First-principles data

Within HSEsol, Hf$_2$NbPt (Fm-3m) is found to have an average DOS within approximately ±0.2 eV of the Fermi level of 0.962 states/eV per atom and a mean Fermi velocity ⟨v$_F$⟩ of 3.542 10⁵ m/s.
Within PET-MAD-S 1.6+D3(BJ) (machine-learned potential), SrN3I (P21/m) is found to have a Voigt–Reuss–Hill shear modulus of 18.48 GPa, a VRH Young's modulus of 47.21 GPa, a Hill-averaged Poisson ratio of 0.277, an aggregate compressional wave velocity V$_P$ of 3.773 km/s, a S-wave velocity of the polycrystalline material of 2.095 km/s and a θ$_D$ from the mean sound velocity of 254.9 K.
Within HSE06, BaMgAg2Al2 (P-3m1) is found to have a calculated bandgap energy of 0.0 eV.
NbS (Pm-3m) was studied in r2SCAN, where its calculated bandgap energy equals 0.0 eV.
Within HSE06, ZnGa$_4$P$_4$S (R3m) is found to have a calculated bandgap energy of 2.3 eV.
Within PBEsol, AlB2-type ScB$_2$ (+3% uniaxial strain along [0001]) (remark: without LO-TO splitting) is found to have a highest-frequency Γ mode without LO–TO splitting of 783 1/cm.
Within r2SCAN, Cu3AlNi2O6 (C2/m) is found to have a net magnetization of 0.2 μB/atom.
the potassium rubidium yttrium iodide KRb2YI6 (R-3, No. 148) was studied in PBEsol, where its formation energy per atom equals -1.6 eV atom⁻¹.
Pb$_3$HgS$_2$Se$_2$ (R3m) was studied in HSE06, where its crystal density equals 8.108 g/cm^3, its mean nearest-neighbour (NN) spacing equals 2.872 Å, its cell length a equals 4.231 Å, its c-axis length equals 41.39 Å and its average nearest-neighbor distance at the 6-coordinate Hg site equals 2.881 Å.
pyrophanite (MnTiO$_3$) was studied in r2SCAN, where its net magnetization equals 0.0 μB/atom.
Within HSE06, Na$_2$YKI$_5$Br (P1) is found to have a calculated lowest direct band-gap energy E$_{dir}$ of 4.588 eV.
HfAsP (P4/nmm) was studied in r2SCAN, where its formation energy per atom equals -0.9 eV atom⁻¹.
Within MACE-MPA-0 (machine-learned potential), Ba$_2$MnTeO$_6$ (Fm-3m) (+1.5% biaxial strain in the (001) plane, other dimensions held) (remark: not the ground state; without LO-TO splitting) is found to have a highest-frequency Γ mode without LO–TO splitting of 643 1/cm.
Li$_3$YSc$_2$S$_3$Te$_3$ (P31m) was studied in HSE06, where its volume equals 25 A^3/atom.
BaCa$_3$Zn$_4$Ge$_4$ (C2/m) (-2.4% uniaxial strain along [001], other dimensions held) was studied in r2SCAN, where its mean nearest-neighbour (NN) spacing equals 2.693 Å, its distance from calcium to the closest atom in its first coordination shell equals 3.127 Å and its maximum first-shell Ca–neighbour separation r$_{max}$ equals 3.394 Å.
Within LDA, Be$_2$AgGaSe$_4$ (I-42m) is found to have an effective mass of electrons of 0.15 m₀.
FeRh$_4$Ge$_3$ (P4/mmm) (on the lattice of FeCo4Ge3) was studied in r2SCAN (remark: without LO-TO splitting), where its highest-frequency Γ mode without LO–TO splitting equals 289 1/cm.
CsCuCdS$_2$ (Cmme) was studied in TPSS (remark: doubtful), where its hole effective mass (harmonic mean over directions) equals 1.433 m₀.
Within PBEsol, BaSe$_3$ (Cmcm) (remark: without LO-TO splitting) is found to have a highest-frequency Γ mode without LO–TO splitting of 270 1/cm.
Sb$_2$S$_2$Se (R-3m) was studied in LDA (remark: doubtful: it relaxed to a cell whose proportions differ from the given one's by over 8%), where its bulk modulus equals 52 GPa.
BaSeBr (Immm) (-1.5% uniaxial strain along [010]) was studied in B3PW91, where its calculated lowest direct band-gap energy E$_{dir}$ equals 3.197 eV.
MnCu8 (I4/mmm) was studied in r2SCAN+rVV10 (remark: not the ground state), where its volume equals 12 A^3/atom.
Within LDA, YZn$_2$Al$_2$ (I4/mmm) is found to have a formation energy per atom of -0.5 eV atom⁻¹.
InBPSb (R3m) was studied in LDA+SOC (remark: doubtful: the gap is so narrow that the bands may be inverted), where its effective mass of electrons equals 0.31 m₀.
Sc$_2$InBN$_4$ (Pm) was studied in r2SCAN, where its formation energy per atom equals -1.0 eV atom⁻¹.
Within PBEsol, GaAl$_4$N$_5$ (Immm) is found to have a volume of 9 A^3/atom.
Within MACE-MPA-0 (machine-learned potential), Hg$_2$MnZnS$_2$Se$_2$ (P1) (+3% biaxial strain in the (001) plane, other dimensions held) is found to have a maximum phonon frequency at Γ (simulation cell) of 241.7 1/cm, an E(ε) − E(0) of 14.32 meV per atom and a ⟨σ$_∥$⟩ (tension positive) of 2.806 GPa.
CsLiCdS$_2$ (P3m1) was studied in PET-MAD-S 1.6 (machine-learned potential), where its lowest Γ-point phonon frequency excluding acoustic modes (imaginary reported as negative) equals 56.24 1/cm, its average lattice thermal conductivity at room temperature equals 1.944 W m⁻¹ K⁻¹, its κ$_{ph}$(300 K) perpendicular to the c axis equals 1.978 W m⁻¹ K⁻¹, its c-axis phonon thermal conductivity κ$_{ph}$ at room temperature equals 1.875 W m⁻¹ K⁻¹ and its mean κ$_{lat}$ of the monoisotopic crystal at room temperature equals 1.950 W m⁻¹ K⁻¹.
Within PBEsol, Pt$_3$CdAg (P2/m) is found to have a crystal density of 16.91 g/cm^3, a mean nearest-neighbour (NN) spacing of 2.794 Å, a cell length a of 4.833 Å, a lattice parameter b of 2.812 Å, a c-axis length of 11.74 Å and a lattice angle β of the conventional cell of 97.28 degrees.
MgY2HfO6 (R-3) was studied in r2SCAN+D3(BJ)-ATM, where its effective mass of electrons equals 0.73 m₀.
Within HSE06, Cd$_5$SnS$_4$Se$_2$ (P-3m1) is found to have a volume of 22 A^3/atom.
Within PET-OMAD-S (machine-learned potential), Li$_5$Pt (P4/mmm) is found to have a formation energy per atom of -0.2 eV atom⁻¹.